Calculated properties

r2SCAN+rVV10 on rescaled r2SCAN geometries gives Cl diffusing interstitially in nickel monosilicide (NiSi) (No. 62) (host Si pushed off its site and replaced by Cl in the relaxed initial state) (remark: not checked against measurements; the small cell strains the interstitial, raising its energy; the small cell strains the saddle, raising its energy; an unconverged hop may be higher; a lower path may have been missed; reaching this path from the most stable site may cost more) an activation barrier for 3D migration neglecting zero-point vibrational energy of 1.67 eV and a migration energy Em for three-dimensional diffusion including r2SCAN ZPE of 1.67 eV.
DFT-r2SCAN gives N diffusing interstitially in dipalladium silicide (Pd2Si) (No. 189) (remark: not checked against measurements) an activation barrier for 3D migration neglecting zero-point vibrational energy of 1.74 eV and a 3D migration energy barrier Em with zero-point correction of 1.75 eV.